Simulation summary

DFT-r2SCAN predicts that tetragonal rhodium platinum germanide RhPt5Ge2 (#97) has a formation energy of -0.30 eV/atom.

r²SCAN+rVV10 predicts that tetragonal bismuth scandium telluride BiSc4Te3 (#139) has a formation energy of -1.19 eV/atom.

r²SCAN+rVV10 predicts that cubic yttrium indium nitride YIn15N16 (#217) has a formation energy of -0.23 eV/atom.

DFT-r2SCAN gives tetragonal thorium germanide Th3Ge (#82) (non-spin-polarized) a formation energy of -0.42 eV/atom.

DFT-PBEsol gives orthorhombic CsLi2TlSiO4 (#46) a formation energy of -2.03 eV/atom.

DFT-r2SCAN predicts that Hf3ZrC3N (P63mc) has a formation energy of -1.28 eV/atom.

r²SCANh predicts that rhombohedral potassium indium oxide KInO2 (#166) has a formation energy of -1.81 eV/atom.

DFT-r2SCAN predicts that monoclinic scandium hafnium tungsten carbide Sc6Hf2WC8 (#8) has a formation energy of -0.70 eV/atom.

DFT-r2SCAN gives triclinic CoSc10AlTa2Nb10O48 (#1) a formation energy of -3.25 eV/atom.

DFT-r2SCAN gives monoclinic Ac2SbN (#11) a formation energy of -1.47 eV/atom.

r²SCAN+rVV10 gives tetragonal IrTl intermetallic (#123) a formation energy of 0.56 eV/atom.

DFT-r2SCAN gives tetragonal LaScGeTe (#131) a formation energy of -1.24 eV/atom.